DFT results

According to HISS, tetragonal Ga4Si (I4/m) has a cell volume per atom of 17 Å³ per atom.
According to r2SCAN, monoclinic Co2NiAl3 (C2/m) (-3% biaxial strain in the (001) plane) has a unit-cell parameter a of 8.107 Å, a unit cell dimension b of 3.686 Å, a unit-cell parameter c of 4.975 Å, a mass density of 6.215 g/cm^3, a mean nearest-neighbour distance of 2.376 Å and a minimum first-shell coordination distance d_min of Co of 2.380 Å.
According to PBEsol, monoclinic NaLi3Be2TeS3 (Cm) has a conduction-band effective mass of 0.77 m_e.
At the MACE-MPA-0 (machine-learned potential) level, orthorhombic ordered BaSn0.5Ge0.5 (Amm2) (+2.25% biaxial strain in the (001) plane) (remark: without LO-TO splitting) shows a top zone-centre optical mode of 137 cm-1.
According to PBEsol, B1 CrC has a cell volume per atom of 8 Å³ per atom.
According to DD-r²SCANH, Li3AgBr4 (I-42m) has a computed band gap of 6.3 eV.
According to rev-vdW-DF2, rhombohedral Mg2Cd3SSe4 (R3m) (-0.75% biaxial strain in the (0001) plane) has a computed band gap of 1.0 eV.
At the RS-DDH+SOC level, tetragonal ZnAg2TiS4 (I-4) shows a computed direct band gap of 2.474 eV.